Computed values

SiGe (space group Pmma), -0.8% uniaxial strain along [001]
functional: PBE
E(ε) − E(0): 0.460 meV atom⁻¹
σ_uniaxial (tensile > 0): -0.821 GPa